Computed values

According to HSE06+D3(BJ), an S vacancy with added 2 F near the interface of amorphous SiO2 on monolayer MoS2 (at a depth of 1.5 Å in single-layer MoS$_{2}$ from interface 1) (remark: one site in one model; a nearby site is lower; a lower state of another sort isn't counted; the defect moves or rebonds away from this site; includes a wider rearrangement of the stack; this method missed its lab check) has a (0/-1) charge transition level above the VBM of monolayer MoS$_{2}$ of 0.77 eV.
According to r²SCAN+rVV10, the reaction Hf(NMe2)4 → Hf(NMe2)3* + NMe2* (Hf(NMe2)4 = tetrakis(dimethylamido)hafnium) at a full inhibitor layer of aniline (bound by aniline → C6H6N* + ½ H2; 4.3 per nm²) on bare NiAl(110) surface (0.92 nm² periodic slab model) (remark: not checked against measurements; from a constrained structure, not a true saddle; its electronic state is in doubt; the inhibitors move aside, over an unknown barrier) has an energy of the transition state with respect to the separated reactants of 3.84 eV, a transition-state energy relative to the adsorbed state of 4.61 eV and an increase in TS energy caused by the inhibitor, relative to the uninhibited surface, each at its best site of 5.59 eV.
According to ωB97M-V//r²SCAN+rVV10, HF adsorbed on Si(100)-(2×1), with one F on each dimer atom (coverage 0.85 per nm², intact) (remark: not checked against measurements) has an energy of adsorption, negative when adsorption is favorable of -0.41 eV.
At the r²SCAN on r²SCAN+rVV10 geometries level, a surface W atom (bonded to 3 N; 0.3 Å below the surface's top heavy atom; one of 8 alike) of bare tetragonal W2N(001), of the β-Mo2N type (remark: the surface is metastable, as it has a lower form) shows a Bader effective charge of tungsten in the ground state of 0.98 e and a final-state partial charge on W from Bader analysis, including the charge of the core hole of 0.53 e.
According to r²SCAN, self-trapped holes (a peroxide at charge +2) in amorphous Ga-Zn oxide (Ga:Zn = 2:1) (on atoms within a few Å of an O site at the top of the valence band, originally bonded to Ga at 1.86 Å, Zn at 1.88 Å, Zn at 2.00 Å, Fermi level at the conduction band minimum, against the perfect film) (remark: a learned potential made the glass; not checked against measurements, and a related check on crystals missed; one site in one model; includes a lasting rearrangement of the glass; the holes would rather be in the valence band) has an E$_{f}$ (q = +2) of 4.14 eV.
At the r²SCAN+rVV10 level, m-Hf$_{0.5}$Zr$_{0.5}$O$_{2}$ (space group P21/c) with substitutional Ga at 6.25% of cation sites and F at 3.12% of anion sites (σ = 0, single SQS configuration, Hf$_{15}$Zr$_{15}$Ga$_{2}$O$_{62}$F$_{2}$) (remark: not checked against measurements) shows an energy relative to the polar orthorhombic Pca2_1 phase of -31.8 meV per formula unit.
According to r²SCAN, B-for-Si substitution at the (211) twin boundary in C11b WSi$_{2}$ (0.85 nm² per solute atom) (remark: not checked against measurements) has a Rice-Wang ΔW$_{sep}$ per solute, most favorable free-surface site on either side of the fracture (< 0 embrittling) of 0.88 eV, a ΔW$_{sep}$ (solute at its lowest-energy fracture-surface site) of 0.16 J/m² and a solute segregation energy to the free surface of WSi$_{2}$, substitutional bulk reference, most favourable site on either fracture surface (negative favours segregation) of -0.27 eV.
At the PBEsol ΔSCF on r²SCAN+rVV10 geometries level, a C atom (bonded to H and 2 C; 3.3 Å above the adsorbate-free surface's top heavy atom) of intact adsorbed pyridine on clean C54 TiSi$_{2}$(001) surface (θ = 0.64 nm⁻²) (remark: not checked against measurements; the thin slab distorts; the surface is metastable, as it has a lower form) shows a core-level C 1s binding-energy shift (relative to C bonded to H and 2 C in gaseous pyridine, 1.39 and 1.39 Å from its heavy neighbours, after adding the adsorbate-free surface's work function) of -2.61 eV.
According to DD-r²SCAN, O on N's site in wurtzite AlN [P63mc] (in its lowest form at each charge) (remark: not checked against measurements) has a (+1/-1) defect level above the top of the valence band of 5.80 eV, a pressure dependence of the (+1/-1) level above E$_{V}$, d(E$_{T}$ − E$_{V}$)/dP of 19 meV/GPa and a ∂(E$_{CBM}$ − ε(+1/-1))/∂P of 25 meV/GPa.
At the r²SCAN+rVV10//rev-vdW-DF2 level, NH adlayer on Al-terminated Al$_{3}$Ta(110) (periodic surface cell of 1.4 square nanometres) (remark: not checked against measurements; the surface itself rearranges; lies above a mixture of thinner and denser layers in rev-vdW-DF2) shows a mean reaction energy per adsorbate for forming the adlayer from NH$_{3}$(g) and H$_{2}$(g), at 8.6 nm⁻² of -0.70 eV.
At the LC-ωPBE-D3(BJ)/SMD//B3LYP-D4 with no outer waters level, the aqueous conversion of [Bi(C2H8NO)(OH)(H2O)5]³⁺ (distorted pentagonal bipyramidal, singlet, ligand bound by 1 alcohol OH, protonated at amine N and coordinated alcohol O) to [Bi(C2H7NO)(H2O)6]³⁺ (dodecahedral, singlet, ligand bound by 1 alcohol OH and 1 amine N, protonated at coordinated alcohol O) (balanced by liquid water; ligand, in any protonation state: ethanolamine) (remark: not checked against measurements) shows a Gibbs energy change under standard-state conditions at 25 °C of -1.9 kJ/mol.
According to HSE06, the $\mathrm{N_{O}}$-$\mathrm{Si_{Ga}}$ associate in IGZO [P2/m] (Ga and Zn ordered in rows, charge +1, spin 1/2, on the O site with 2 Ga and 2 Zn at a mean 2.03 Å, about C1 symmetry, nucleus: Si with 3 O at 1.64 to 1.69 Å and 1 N at 1.76 Å, part of the defect, 1.76 Å from the atom with the most spin) (remark: the isotropic part lacks core polarization) has a ²⁹Si isotropic hf coupling (A$_{xx}$ + A$_{yy}$ + A$_{zz}$)/3 of 35.2 MHz and a ²⁹Si dipolar hyperfine coupling T (A∥ = a$_{iso}$ + 2T) of -0.53 MHz.
At the rev-vdW-DF2//r²SCAN+rVV10 level, the reaction HfI4 → HfI3* + I* at a full inhibitor layer of acetylacetone (enol) (bound by Hacac → C5H7O2* + ½ H2; 2.7 per nm²) on clean (111) surface of copper (1.48 nm² periodic slab model) (remark: not checked against measurements; the inhibitors move aside, over an unknown barrier) shows a reaction energy from the separated reactants to the adsorbed products of -2.76 eV.
According to harmonic transition-state theory on optB88-vdW//rev-vdW-DF2, the reaction SiH2CH3* → CH3* + SiH2* on Mo(110) (remark: the same calculation in rev-vdW-DF2 missed its lab check on barriers) has a log10(k$_{1}$/s⁻¹), forward step, T = 200 °C of 0.9, a log10(k$_{1}$/s⁻¹), forward step, T = 300 °C of 2.8, a log10(k$_{1}$/s⁻¹), forward step, T = 400 °C of 4.1 and a log10 of the reverse rate coefficient in s⁻¹ per surface site at 300 °C, for unit coverages of the reacting species of 2.9.
According to B3LYP-D4/C-PCM, the first intermediate in the aqueous cleavage of the Si-O bond of Si(OSiH3)(OH)2-OSiH3 (a cluster model of SiO2) by water (helped by H3PO4) (3 further explicit waters, etchant at 1 mol/L, associative path; at this point: adduct) has a r(Si–O_leaving) of 1.701 Å.
At the r²SCAN on HSE06 geometries level, La on Hf's site in HfZrO4 [Pc] (polar orthorhombic phase, Hf and Zr in alternate (001) planes, charge +1, spin 1, about C1 symmetry, nucleus: La with 8 O at 2.29 to 3.04 Å, part of the defect, 4.7 Å from the atom with the most spin) (remark: a lower, rearranged state exists; the defect's images may have set the spin's place; the isotropic part lacks core polarization) shows an isotropic part of the ¹³⁹La hyperfine tensor of 78.5 MHz and a ¹³⁹La dipolar hyperfine term A$_{dip}$ (A∥ = A$_{iso}$ + 2A_dip) of 22.5 MHz.
At the HISS level, an O vacancy with added H near the interface of amorphous Al2O3 on amorphous InGa3Zn2O8 (5.2 Å into the amorphous Al2O3 from interface 1) (remark: one site in one model; a lower structure may be missing; not checked against measurements) shows a hydrogen binding energy (positive when bound, relative to the free atom) for E$_{F}$ at the bottom of the conduction band of amorphous InGa$_{3}$Zn$_{2}$O$_{8}$ of 3.55 eV.
At the BEEF-vdW on rev-vdW-DF2 geometries level, an ordered monolayer of the phosphonic acid C12H27O3P (R-PO(OH)2 → RPO3H* + H*, R = dodecyl, H* on a surface anion) on unmodified HfO$_{2}$(001) in the monoclinic phase (packing density 3.79 molecules/nm², 1 per supercell) (remark: this kind of calculation missed its lab check; such changes were mostly too negative; includes a rearrangement of the surface) shows a coating-induced vacuum level shift without band bending of -1.50 eV.
At the HSE06 (partly with r²SCAN force constants) + T-matrix and Boltzmann transport level, $\mathrm{H_{i}}$ in baddeleyite (zirconia) (charge state +1, free-carrier scattering neglected, directionally averaged) (remark: the same calculation in r2SCAN missed its lab check on dopants that give free carriers; the defect's scattering is probably a little low; the host's anharmonic force constants fit less well than usual) shows a κ$_{L}$ at 300 K with 1 × 10¹⁷ defects/cm³ of 11.1 W m⁻¹ K⁻¹, a lattice thermal conductivity (LTC) with 1 × 10^18 defects/cm^3 at T = 300 K of 11.1 W m⁻¹ K⁻¹, a κ$_{ph}$ (T = 300 K, n$_{def}$ = 1 × 10¹⁹ cm⁻³) of 11.1 W m⁻¹ K⁻¹, a phononic thermal conductivity at 300 K with 1 × 10²⁰ defects per cubic centimeter of 10.7 W m⁻¹ K⁻¹ and a lattice thermal conductivity (LTC) with 1 × 10^21 defects/cm^3 at T = 300 K of 8.82 W m⁻¹ K⁻¹.
At the r²SCAN level, an O atom (bonded to 2 In and 1 Ga; 2.73 Å from the defect) at an O vacancy holding two H (charge 0; as two H on metals; the missing O was bonded to 2 In and 1 Zn; nearest metals In at 2.1 Å, In at 2.1 Å, Zn at 2.2 Å, In at 3.2 Å and Zn at 3.2 Å) in amorphous oxide with a metal composition of In:Ga:Zn = 5:1:3 (remark: not checked against measurements; a learned potential made the glass; with the core hole its sign may differ) shows an O 1s BE shift (initial state only) vs. mean O BE of the defect-free film of 0.11 eV and a defect-induced initial-state shift in the O 1s binding energy of the same atom of 0.27 eV.
According to r²SCAN+rVV10//rev-vdW-DF2, AlH(CH3)2 adsorbed on Al-terminated RuAl(100) (remark: the same calculation in rev-vdW-DF2 missed its lab check) has an E$_{ad}$ (negative = bound) of -2.23 eV and an energy of formation from Al(s), CH$_{4}$(g) and H$_{2}$(g) of -0.28 eV.
According to r²SCAN, Pca21-phase HfO$_{2}$ doped with 3.12% La and 3.12% Al (cation-site basis) and containing 1.56% compensating O vacancies (O-site basis) (σ = 0, single SQS configuration, Hf$_{30}$LaAlO$_{63}$) (remark: not checked against measurements) has an a of 5.247 Å, a b-axis lattice parameter of 5.021 Å and a cell parameter c of 5.079 Å.
According to rev-vdW-DF2, Nb grown pseudomorphically on Au(111) (remark: the same calculation in r2SCAN+rVV10 missed its lab check on wetting; the program warned about an electronic state) has an energy released per atom on forming the first monolayer from free gas-phase atoms (positive if exothermic) of 6.54 eV.
According to r²SCAN, substitutional C at the O site in orthorhombic Hf$_{0.5}$Zr$_{0.5}$O$_{2}$ between TiN(111) electrodes with an excess of 5.6 O per nm² (site coordinated to 3 Ti and 1 Zr, 1.4 Å from the electrode's surface plane at interface 2, 6.3×10¹³ cm⁻²) (remark: one site in one model; the oxide holds a little charge at the Fermi level; only its sign was checked against measurements) has a change in electron barrier height, ΔΦ$_{B}$,n (positive = higher EWF) of 0.11 eV.